transition-state theory on r2SCAN+rVV10 gives a C adatom on Au(111) (remark: this method missed its lab check on barriers) a single-path hopping rate in the most favorable direction at 25 °C of 8900 s⁻¹, a single-path hopping rate in the most favorable direction at 100 °C of 600000 s⁻¹, a single-path hopping rate in the most favorable direction at 250 °C of 7.5e+07 s⁻¹ and a single-path hopping rate in the most favorable direction at 400 °C of 1.1e+09 s⁻¹.